crystal & symmetry & system & functional & remark & result \\
\hline
MgHf & R-3m & - & r²SCAN & - & a-axis lattice constant 3.054 Å; unit-cell parameter c 16.20 Å; crystal density 7.720 g/cm^3; average distance from each atom to its closest neighbor 3.054 Å \\
tetragonal In$_{4}$Sb$_{2}$AsP & No. 111 & - & PET-MAD-S 1.6 (machine-learned potential) & - & formation enthalpy -0.27 eV per atom \\
rhombohedral TiOF & No. 166 & under biaxial strain of +1% in the (0001) plane, other dimensions fixed & PET-OMat-S (machine-learned potential) & - & total energy per atom referenced to zero strain 2.447 meV/atom; average in-plane stress (tensile positive) 3.733 GPa \\
In2BSb3 & I-4m2 & - & PBEsol & doubtful: it includes the strain energy of another functional's geometry & formation enthalpy 0.30 eV per atom \\